[DFT (r2SCAN)] LaPd2SbP (P4/nmm): average volume per atom = 20.5 Å^3/atom
[DFT (r2SCAN)] orthorhombic TiNb5Co6 (Immm): average volume per atom = 13.7 Å^3/atom
[DFT (r2SCAN)] hexagonal CrB2 (P63/mmc), neutral vacant chromium site, Cr-rich limit, 48-atom supercell: defect formation energy = 3.15 eV
[rVV10] monoclinic GaS (C2/m), 2D form, layer count 1: CBM effective mass = 0.31 m₀
[HISS] LaTa2Fe3 (P4/mmm), (110) surface, 6.4 Å film: work function Φ = 3.58 eV
[PET-OMat-S (machine-learned potential)] cubic CrMnRuSb (F-43m) (remark: without LO-TO splitting): maximum zone-center phonon frequency (no LO-TO splitting) = 223 cm⁻¹
[DFT (LDA)] monoclinic ScNi5Ga7 (C2), neutral vacant gallium site (next to 7 Ga, 6 Ni and 1 Sc), relative to the pure elements, supercell of 26 atoms (remark: doubtful: it includes the strain energy of another functional's geometry): defect formation energy = 1.31 eV
[r2SCAN+rVV10] tetragonal CaNi2Cu4 (I4/mmm): average volume per atom = 13.1 Å^3/atom
[DFT (r2SCAN)] monoclinic YHOSe (P21/m), (010)-oriented surface, 11.8 Å thick film: CBM depth below vacuum = 2.27 eV
[DFT (PBEsol)] NaPoSe2 (I41/amd), (101) surface, 5.3 Å film: specific surface energy = 0.32 J/m^2
[DFT (LDA)] rhombohedral VTe2H (R3m), 2D form, layer count 1: calculated direct gap E_g,dir = 1.180 eV
[SG4] orthorhombic LaNiAuSn2 (Cmme), bismuth-on-tin substitution (5-fold site), 1/12 substitution: density of states N(E) averaged over approximately E_F ± 0.4 eV = 0.424 states/eV per atom
[DFT (PBEsol)] cubic RhAsS (P213): formation energy per atom = -0.71 eV atom⁻¹
[DFT (PBEsol)] tetragonal BaCuBiAs (P4/nmm): lattice parameter along the a axis = 4.360 Å, c lattice constant = 11.22 Å, volumetric mass density = 7.549 g cm⁻³, average nearest-neighbor distance = 2.852 Å, closest atom–atom distance = 2.491 Å
[PET-OMat-S (machine-learned potential)] cubic AuInSn (F-43m) (remark: without LO-TO splitting): maximum zone-center phonon frequency (no LO-TO splitting) = 104 cm⁻¹
[hybrid DFT (HSE06)] Ga2AlInP3As (Cm): bulk modulus = 79 GPa
[N12] trigonal Ba2SrCd6N6 (P-31m): calculated band gap = 0.00 eV
[r2SCAN-L] Sr2HfAlO6 (Fm-3m): density of states N(E) averaged over approximately E_F ± 0.4 eV = 0.497 states/eV per atom
[PET-MAD-S 1.6 (machine-learned potential)] triclinic Cu8GaAl2 (P-1): VRH shear modulus G = 43.58 GPa, aggregate Young's modulus Y (VRH) = 117.4 GPa, VRH Poisson's ratio = 0.346, v_L (polycrystal) = 4.874 km s⁻¹, S-wave velocity of the polycrystalline material = 2.363 km s⁻¹, Debye temperature from elastic constants = 343.2 K
[BLYP] MgZr2Au3, (101) slab, approximately 12 Å in thickness, {301}-oriented with respect to the parent tetragonal axes: density of states N(E) averaged over approximately E_F ± 0.2 eV = 0.821 states/eV per atom
[DFT (LDA)] KBaSb (F-43m) (remark: doubtful): m_h* (harmonic average over directions) = 1.047 m₀
[hybrid DFT (HSE06)] Zn2As2O7 (P-1): calculated band gap = 4.09 eV
[DFT (r2SCAN)] hexagonal Hf2MnCo3 (P63/mmc), molybdenum-on-hafnium substitution, 1/12 substitution (remark: not the ground state): density of states N(E) averaged over approximately E_F ± 0.4 eV = 0.919 states/eV per atom, spin polarisation near the Fermi level = -23.07 %, largest single-site spin moment (m_max) = 2.911 μB
[hybrid DFT (HSE06)] PbSe2 (I4/mcm): calculated band gap = 0.24 eV
[r2SCAN+rVV10] CdPd3O4 (Pm-3n): density of states N(E) averaged over approximately E_F ± 0.4 eV = 0.173 states/eV per atom
[r2SCAN+D3(BJ)] YI3 (R-3), sheet, 1 layer: calculated band gap = 3.39 eV
[DFT (PBEsol)] TiMo2 (I4/mmm), (110) surface, 4.4 Å film: density of states N(E) averaged over approximately E_F ± 0.2 eV = 1.648 states/eV per atom
[N12] hexagonal SrZnOTe (P63mc), (11-20)-oriented surface, 4.2 Å thick film: CBM depth below vacuum = 2.02 eV
[DFT (PBEsol)] Fe2CoPd3 (P4/mmm), (110) surface, 5.6 Å film (remark: doubtful): spin polarisation near the Fermi level = -70.41 %
[DFT (LDA)] orthorhombic ScZr4In (Cmmm), (010)-oriented surface, 14.1 Å thick film: density of states N(E) averaged over approximately E_F ± 0.2 eV = 1.518 states/eV per atom
[DFT (r2SCAN)] orthorhombic WCo2Pt (Cmcm): mean separation ⟨d⟩ between platinum and its 12 closest neighbors = 2.639 Å
[DFT (PBEsol)] monoclinic AgGeSiP3 (Cm), (010)-oriented surface, 5.6 Å thick film: density of states N(E) averaged over approximately E_F ± 0.2 eV = 0.370 states/eV per atom